First-principles data

r²SCAN+rVV10//rev-vdW-DF2 run on reaction Ru(acac)3(g) + 27/10 SiH4(g) → Ru(s) + 27/10 SiH3OC(CH3)(CHC(CH3)(O))(g) + 3/10 CO2(g) + 6/5 CH4(g), acac: acetylacetonate (remark: this method missed its lab check, putting depositions too far uphill) finished: ΔE_elec of reaction = -2.47 eV, Δ_rG at 200 °C, p_i = 1 bar for every gas = -2.90 eV, Δ_rG at 300 °C, p_i = 1 bar for every gas = -3.03 eV, Δ_rG at 400 °C, p_i = 1 bar for every gas = -3.16 eV